Computed values

Calculations on (In, Ta) co-doped monoclinic HfO2 (P21/c) with 12.5% In and 12.5% Ta on the cation sites (σ = 0, single SQS configuration, Hf24In4Ta4O64) with HSE06 on r2SCAN+rVV10 geometries (remark: not checked against measurements) yield a calculated band gap (counting any defect levels) of 5.0 eV.